First-principles data

At the DFT-r2SCAN level, Zr-site Mo in hexagonal ZrSc₂S₃ [P6₃/mmc] (1 out of 6) shows a ΔE_sub of 3.01 eV.

According to r²SCAN+D3(BJ)-ATM, Si-site Ga (site 2 of 2) in tetragonal MoSi₇C₈ [I-4m2] (1 out of 14) has a ΔE_sub of 0.88 eV.

At the DFT-HSE06 level, Al-site P in Rh2O3(II)-type Al₂O₃ (1 out of 16) shows a ΔE_sub of 6.45 eV.

At the r²SCAN+rVV10 level, In substituting for Sn (site 1 of 3) in Sn5Te6 [C2/m] (1 in 15) shows a ΔE_sub of -0.35 eV.

According to DFT-HSE06, P-site Cl (7-fold site) in hexagonal Ru₁₂Sc₂P₇ [P-6] (1 out of 14) has a ΔE_sub of 4.12 eV.

At the r²SCAN+rVV10 level, Cd-site Au (site 1 of 4) in monoclinic Cd₄Mg₃S₆Se [Cm] (1 out of 8) shows a ΔE_sub of 2.52 eV.

According to DFT-PBEsol, Ag-site Zn in trigonal Ag₂CaBaAs₂ [P-3m1] (1 out of 8) has a ΔE_sub of 0.39 eV.

At the PET-OMat-S+D3(BJ) (machine-learned potential) level, Rh substituting for Mo in 3R-MoS2 [R3m] (1 in 16) shows a ΔE_sub of 3.21 eV.

According to MACE-MPA-0 (machine-learned potential), Cu-site Ag in wurtzstannite ZnCu₂GeS₄ (1 out of 8) has a ΔE_sub of 0.46 eV.

At the PET-OMat-S (machine-learned potential) level, Ta-site Ge in trirutile-type Ta₂MgO₆ (1 out of 8) shows a ΔE_sub of 6.29 eV.

At the PET-OMat-S (machine-learned potential) level, Fe-site Mn in cubic IrFeV₆ [Pm-3] (1 out of 4) shows a ΔE_sub of 0.02 eV.

At the DFT-HSE06 level, As-site P in monoclinic SnLa₄AsS₂ [P2/m] (1 out of 4) shows a ΔE_sub of 0.04 eV.

According to HSE06+D3(BJ), Sc substituting for Hf (next to 3 Se and 3 Te) in Hf3TiSe4Te4 [P3m1] (1 in 9) (remark: doubtful: it includes the strain energy of another functional's geometry) has a ΔE_sub of -0.50 eV.

At the DFT-HSE06 level, Ba-site Cs in orthorhombic Sc₂Ba₂O₅ [Pbam] (1 out of 8) (remark: doubtful: it includes the strain energy of another functional's geometry) shows a ΔE_sub of 5.25 eV.

At the BEEF-vdW level, Na-site Mg (4-fold site) in cubic Sn₁₂SrNa₁₀ [I-43m] (1 out of 20) (remark: doubtful: it includes the strain energy of another functional's geometry) shows a ΔE_sub of 0.77 eV.

At the MS2 level, N-site P (site 2 of 2) in orthorhombic MgGeN₂ (1 out of 16) (remark: doubtful: it includes the strain energy of another functional's geometry) shows a ΔE_sub of 1.88 eV.